When Hg1 Na1 (space group R$\bar{3}$m) (under an applied pressure of 4 GPa) is calculated with GGA-PBEsol, the enthalpy difference with respect to the Pmma structure is 116.0 meV per atom.